DFT results

Q: What does PBEsol give for Ag2CdSiSSe3 (space group Cm)?
A: The directional harmonic mean hole mass ⟨1/mh*⟩⁻¹ is 0.660 mₑ, the VRH shear modulus G is 16.04 GPa, the aggregate Young's modulus Y (VRH) is 44.12 GPa, the Poisson's ratio (Voigt–Reuss–Hill average) is 0.375 and the polycrystalline longitudinal sound velocity is 3.852 km/s.

Task: estimate the SCAN+rVV10 result for a neutral Te vacancy (site 3 of 8) in BiSb5SeTe8 (space group P1) (30-atom cell).
Answer: computed largest energy gap near the Fermi level 0.284 eV and computed highest occupied to lowest unoccupied eigenvalue gap 0.284 eV

Q: What does HSE06 give for PbCdS₂ (space group P4/mmm, No. 123) (remark: doubtful: it includes the strain energy of another functional's geometry)?
A: The energy relative to the composition-weighted average of PbS and CdS in their Fm-3m forms is 79.72 meV/atom.

Task: estimate the PBEsol result for Csᵢ[0] in Mg₄CsPAs₂ (space group P4/mmm, No. 123) (32-atom host supercell, chemical potentials taken from the elemental phases).
Answer: formation energy E_f 2.71 eV

Task: estimate the SOGGA result for Ta2V2GeSi (space group P4mm).
Answer: mean density of states in a window of roughly ±0.4 eV centred on EF 0.574 states/eV per atom

Q: What does r²SCAN+rVV10 give for B(Si) in Mg₂SiO₄ (space group P-3m1, No. 164) (1/6 substitution)?
A: The net spin magnetic moment per cell is 1 Bohr magnetons and the largest local spin magnetic moment μ_spin is 0.251 Bohr magnetons.

Task: estimate the MACE-MPA-0 (machine-learned potential) result for MoZrO₄ (space group I4₁/amd, No. 141).
Answer: elastic stiffness c44 68.86 GPa, Poisson's ratio (Voigt–Reuss–Hill average) 0.318, polycrystalline longitudinal sound velocity 7.952 km/s, isotropic aggregate VS 4.105 km/s and θD from the mean sound velocity 613.8 K

Task: estimate the rev-vdW-DF2 result for a sheet of AlB3N2P2 (space group Cm) (2 layers).
Answer: cleavage energy Ecl 0.38 J m-2

Q: What does PET-OMat-S (machine-learned potential) give for PdPtCo₂Si₂ (space group P4mm, No. 99)?
A: The elastic stiffness c44 is 52.62 GPa and the Poisson's ratio (Voigt–Reuss–Hill average) is 0.349.

Task: estimate the AM05 result for Zn₂Mg₂S₃Se (space group P4/mmm, No. 123).
Answer: incompressibility 79 GPa

Q: What does r²SCAN+rVV10 give for a 2D sheet of SnGeSe₃ (space group P2₁/c, No. 14) (1 layer thick)?
A: The directional harmonic mean hole mass ⟨1/mh*⟩⁻¹ is 0.678 mₑ.

Task: estimate the HSE06 result for Al(Ti)[0] (site 1 of 2) in Ti₃Al₄C₆ (space group R-3m, No. 166) (supercell size: 52 atoms).
Answer: mean density of states in a window of roughly ±0.4 eV centred on EF 0.121 states/eV per atom